{"formula": "La2CuN3", "sg": "Immm", "xc": "r2SCAN", "volume per atom [Å3/atom]": 15.0}
{"formula": "Hf3Zr3CoSb2", "sg": "P-62m", "xc": "HSE06", "volume per atom [Å3/atom]": 20.7}
{"formula": "InAl3As3P", "sg": "Amm2", "xc": "PBEsol", "volume per atom [Å3/atom]": 23.5}
{"formula": "PtNi7", "sg": "Cmmm", "case": "+1.6% biaxial strain in the (001) plane", "xc": "PET-OMat-S (machine-learned potential)", "volume per atom [Å3/atom]": 11.6}